ZrCl₄ on freestanding 1L-MoSe₂ (non-dissociative adsorption, θ = 0.66 nm⁻²) was studied in r2SCAN+rVV10, where its closest-contact distance between adsorbate Zr and surface Se atoms not bonded to each other equals 3.87 angstrom and its largest change in Zr-Cl bond length on adsorption equals 0.006 angstrom.